Simulation summary

strontium titanium trioxide (SrTiO3) (space group No. 221) (cubic perovskite structure, in tension along [111], other stresses relaxed) was studied in DFT-r2SCAN (remark: in r2SCAN the structure is unstable, or nearly so, even before it's strained; run without spin, though a magnetic state lies lower at the highest stress), where its true tensile stress σ at ε = 1% equals 2.97 GPa, its true tensile stress σ at ε = 2.5% equals 7.24 GPa, its true tensile stress σ at ε = 5% equals 13.9 GPa, its true tensile stress σ at ε = 7.5% equals 19.9 GPa, its true tensile stress σ at ε = 10% equals 25.5 GPa and its true tensile stress σ at ε = 12.5% equals 30.5 GPa.